| compound | space group | system | theory | remark | result | measured |
|---|---|---|---|---|---|---|
| CsCl-type AgF | - | - | r²SCAN | without LO-TO splitting | highest zone-center phonon frequency 152 cm-1 | AgF (NaCl structure, Fm-3m): zone-centre TO phonon = 5.1 THz |
| pyrochlore Y2Pt2O7 | - | holes in the valence band | r²SCAN with spin–orbit coupling | The holes are so heavy that they may hop rather than move in bands, which the calculation assumes | Seebeck coefficient at 300 K (doping 1e+18 per cm³) 773 μV/K; Seebeck coefficient at 300 K (doping 1e+19 per cm³) 575 μV/K; Seebeck coefficient at 300 K (doping 1e+20 per cm³) 377 μV/K; Seebeck coefficient at 300 K (doping 1e+21 per cm³) 187 μV/K | - |
| PtVO4 | I41md, #109 | - | r²SCAN and HSE06 | - | highest polar longitudinal frequency 771 cm-1 | - |
| CaCu3Ga2Ta2O12 | Pn-3, #201 | at T = 300 K | r²SCAN | - | cubic forces at classical thermal displacements percent of harmonic 15; four phonon percent of heat carrying phonons scattering 4; tunnelling percent of conductivity 10 | - |